DFT results

the gas-phase dissociative ionization e⁻ + InMe(OMe) → InMe⁺ + OCH3 + 2 e⁻ was studied in r2SCAN-D4//ωB97X-D3(BJ) (remark: not checked against measurements), where its thermochemical threshold energy at 0 K equals 9.15 eV.